Simulation summary

Crystal, Method, Shortest bond from adsorbate Ru to surface Si [Å], Shortest bond from adsorbate Ru to surface Ru [Å], Ru-C bond length within the adsorbate [Å], C-O bond length within the adsorbate [Å]
Ru(CO) adsorbed on Ru/Si-terminated CsCl-type RuSi(110), rev-vdW-DF2, 2.29, 2.76, 1.88, 1.16